Computed values

| crystal | space group | method | remark | net spin moment [μ_B/atom] |
|---|---|---|---|---|
| Ca2CuZn2P3 | P63/mmc | r²SCAN | - | 0.00 |
| CsHoCdTe3 | Cmcm | r²SCAN+rVV10 | 4f moments left out | 0.00 |
| DyFeCo3Ga | Cccm | r²SCAN | 4f moments left out | 1.17 |
| Pb15Tm8ZnSb8O48 | P1 | r²SCANh | 4f moments left out | 0.00 |
| K3Si(NO3)F6 | P63/mmc | r²SCAN+rVV10 | - | 0.00 |
| Ta7Ru6B8 | P6/m | r²SCAN+rVV10 | - | 0.00 |
| Rb8Na | I4/mmm | r²SCAN+rVV10 | the magnetic order is undecided | 0.01 |
| rock-salt NbC | Fm-3m | r²SCAN | - | 0.00 |